Calculated properties

CePdBi [F-43m], (110) face, 4.9 Å slab | PBE | total magnetic moment per atom 0.33 μB per atom